Compound, Symmetry, System, Method, Result
antifluorite sodium selenide, -, -, PBE, CBM effective mass 0.23 m_e
yttrium aluminum nitride (YAlN2), P3m1, -3% equibiaxial strain in (0001), r2SCAN, hole effective mass (harmonic mean over directions) 1.102 m_e
NiAs-type ScTe, P63/mmc, -, PBE, DOS within ~0.2 eV of EF 0.804 states/eV per atom; ⟨vF⟩ 3.298 10⁵ m/s
intermetallic LiAg, R-3m, -, PET-OMAD-S (machine-learned potential), isotropic shear modulus μ (Hill approximation) 14.49 GPa; Young's modulus (Voigt–Reuss–Hill average) 39.50 GPa; elastic stiffness constant C11 51.88 GPa; elastic stiffness constant C12 46.02 GPa; elastic stiffness constant C44 35.47 GPa; maximum zone-centre phonon frequency ω_max of the modelled cell 373.9 cm^-1
zinc-blende ZnSe, F-43m, -1% equibiaxial strain in (111), Stillinger-Weber (force field), lowest zone-center optical phonon frequency (negative if imaginary) 340.8 cm^-1
CN2NbW2, P-6m2, -, PBEsol, ΔEf -0.70 eV atom⁻¹
TlLuS2, R-3m, -, PBEsol, isotropic shear modulus μ (Hill approximation) 31.39 GPa; Young's modulus (Voigt–Reuss–Hill average) 78.79 GPa; elastic stiffness constant C11 96.49 GPa; elastic stiffness constant C12 25.98 GPa; elastic stiffness constant C13 34.54 GPa
rock-salt strontium sulfide, -, applied [001]–[110] shear of +1.5%, PBEsol on HSE06 bands + SOC, one-third of the trace of the electron mobility tensor at 300 K 55.77 cm²/(V s)